* In5GaSe3S3 (space group P3m1, #156), lead dopant on a gallium site, 1 in 4: MACE-MPA-0 (machine-learned potential) (remark: doubtful: it includes the strain energy of another functional's geometry) substitution energy 1.02 eV
* LiRuBi2O6 (space group P21/c, #14), tin dopant on a bismuth site, 1 in 8: GGA-PBEsol (remark: not the ground state) substitution energy -0.64 eV